Calculated properties

Formula; Symmetry; System; Theory; Result; expt.
tetragonal cesium gallium selenide CsGaSe2; No. 119; -; r²SCAN+rVV10; "crystal density 5.15 g/cm^3; cohesive energy of the solid 3.39 eV atom⁻¹"; -
ZnTe; P-43m; -; PBE; "crystal density 5.44 g/cm^3; energy relative to the most stable decomposition products 96 meV per atom; cohesive energy of the solid 2.13 eV atom⁻¹"; "ZnTe (F-43m): cohesive energy 2.4 eV per atom; ZnTe (zincblende, F-43m): density 5.6 g/cm³ (300 K)"
orthorhombic intermetallic Gd2Mg3Tl3; No. 65; -; LDA; "crystal density 8.81 g/cm^3; D(E_F) 0.64 per eV per atom"; -
orthorhombic rubidium nickel phosphide Rb2NiP2; No. 63; -; r2SCAN; "crystal density 3.49 g/cm^3; energy relative to the most stable decomposition products 260 meV per atom; cohesive energy of the solid 2.89 eV atom⁻¹; D(E_F) 0.44 per eV per atom"; -
Sr2MnMoO6; Fm-3m; -; PBEsol; "crystal density 6.12 g/cm^3; D(E_F) 0.28 per eV per atom"; density 5.516 g/cm³ ((NH4)3FeF6 type, X-ray density)
orthorhombic LaTiO2N; No. 46; no spin; PBE; "crystal density 6.18 g/cm^3; cohesive energy of the solid 6.90 eV atom⁻¹"; -
orthorhombic copper cobalt oxide Cu2CoO3; No. 36; -; r2SCAN; "crystal density 5.79 g/cm^3; cohesive energy of the solid 4.28 eV atom⁻¹; D(E_F) 0.534 per eV per atom"; -
monoclinic Hg3Te2Br2; No. 5; -; optB86b-vdW; "crystal density 7.32 g/cm^3; energy relative to the most stable decomposition products 26 meV per atom"; Hg3Te2Br2 (cubic, I213): density 7.59 g/cm³ (calculated from X-ray cell)
tetragonal cobalt oxide CoO2; No. 122; -; r²SCAN+U+rVV10; crystal density 2.94 g/cm^3; -
hexagonal Ba3(BO3)As; No. 194; -; PBE; "crystal density 4.84 g/cm^3; cohesive energy of the solid 5.33 eV atom⁻¹"; -
rhombohedral intermetallic La2Ni9Zn8; No. 166; -; r2SCAN; "crystal density 8.29 g/cm^3; cohesive energy of the solid 3.55 eV atom⁻¹; D(E_F) 0.412 per eV per atom"; -
rhombohedral Zr5B6H4; No. 166; -; PBE; "crystal density 5.93 g/cm^3; energy relative to the most stable decomposition products 9 meV per atom; cohesive energy of the solid 6.00 eV atom⁻¹; D(E_F) 0.12 per eV per atom"; -
hexagonal intermetallic BaHg2; No. 191; -; r2SCAN; "crystal density 9.24 g/cm^3; energy relative to the most stable decomposition products -57 meV per atom; cohesive energy of the solid 1.57 eV atom⁻¹; D(E_F) 0.83 per eV per atom"; -
tetragonal potassium sodium manganese fluoride K2NaMnF6; No. 87; -; r²SCAN+U; "crystal density 3.16 g/cm^3; energy relative to the most stable decomposition products -31 meV per atom"; -
orthorhombic rubidium tungsten arsenide Rb2WAs2; No. 72; -; r2SCAN; "crystal density 5.06 g/cm^3; energy relative to the most stable decomposition products 57 meV per atom; cohesive energy of the solid 3.44 eV atom⁻¹"; -
TlReOCl5; Cc; -; r²SCAN+rVV10; "crystal density 5.05 g/cm^3; cohesive energy of the solid 3.59 eV atom⁻¹"; -